Computed values

At the DFT (PBE) level, CoNi3Si4 (Pmc21) ((001) biaxial strain, ε = +0.8%) shows a unit cell dimension a of 3.263 Å, a cell length b of 11.55 Å, a c-axis lattice parameter of 5.178 Å, a crystal density of 5.912 g cm⁻³, an average nearest-neighbor distance of 2.285 Å and a shortest Si nearest-neighbour distance of 2.262 Å. At the r2SCAN meta-GGA level, NbRuCuAl (Pmmm) (+2.4% biaxial strain in the (001) plane) shows a unit cell dimension a of 3.171 Å, a cell length b of 4.351 Å, a c-axis lattice parameter of 4.331 Å, a crystal density of 7.905 g cm⁻³, an average nearest-neighbor distance of 2.684 Å and a shortest Al nearest-neighbour distance of 2.684 Å. According to DFT (PBEsol), Al2As3Ga (P3m1) (uniaxial strain ∥ [1-100]: -0.8%) has a unit cell dimension a of 3.992 Å, a c-axis lattice parameter of 9.841 Å, a crystal density of 4.237 g cm⁻³, an average nearest-neighbor distance of 2.449 Å, a shortest As nearest-neighbour distance of 2.449 Å and a longest As bond length in the first coordination shell of 2.462 Å. According to DFT (PBEsol), Al6AsP5 (P-4m2) has a unit cell dimension a of 3.894 Å, a c-axis lattice parameter of 16.51 Å, a crystal density of 2.599 g cm⁻³, an average nearest-neighbor distance of 2.379 Å, a shortest P nearest-neighbour distance of 2.374 Å and a longest P bond length in the first coordination shell of 2.375 Å. According to r2SCAN+rVV10, CuGeO2 (P4mm) (1 GPa) has a unit cell dimension a of 3.720 Å, a c-axis lattice parameter of 3.848 Å, a crystal density of 5.244 g cm⁻³, an average nearest-neighbor distance of 1.950 Å and a ⟨dNN⟩ (Cu site, 4-fold coordination) of 1.897 Å. At the DFT (PBEsol) level, YInSnMoS8 (I-4m2) (at 4.5 GPa) shows a unit cell dimension a of 8.460 Å, a c-axis lattice parameter of 7.766 Å, a crystal density of 4.032 g cm⁻³, an average nearest-neighbor distance of 2.321 Å, a shortest Mo nearest-neighbour distance of 2.148 Å and a longest Mo bond length in the first coordination shell of 2.148 Å. According to rev-vdW-DF2, Ge2Sc2Te5 (P-3m1) ((0001) biaxial strain, ε = -2.25%) has a unit cell dimension a of 4.074 Å, a c-axis lattice parameter of 17.34 Å, a crystal density of 5.814 g cm⁻³, an average nearest-neighbor distance of 2.894 Å, a shortest Sc nearest-neighbour distance of 2.826 Å and a longest Sc bond length in the first coordination shell of 3.041 Å. According to DFT (PBE), NiAs-type molybdenum mononitride (P63/mmc) ((0001) biaxial strain, ε = +0.5%) has a unit cell dimension a of 2.869 Å, a c-axis lattice parameter of 5.673 Å, a crystal density of 9.029 g cm⁻³, an average nearest-neighbor distance of 2.181 Å, a shortest N nearest-neighbour distance of 2.181 Å and a longest N bond length in the first coordination shell of 2.181 Å. As measured, unstrained MoN (hexagonal) has a density of 9.18 g/cm³ (theoretical (full) density).